Computed values

- hydroxylated α-cristobalite SiO$_2$(101) (4.9 OH/nm², single silanols), etch step (*O)3SiBr + HF(g) → (*O)3SiF + HBr(g) (HF replacing Br), 1.63 nm² cell: transition-state theory on r2SCAN+rVV10 (remark: this method missed its lab check on barriers) log10 of the rate constant of crossing the barrier in s⁻¹ (from the adsorbed state, 25 °C) -14.4, log10 of the rate constant of crossing the barrier in s⁻¹ (from the adsorbed state, 250 °C) -2.9, log10 of the rate constant of crossing the barrier in s⁻¹ (from the adsorbed state, 600 °C) 3.2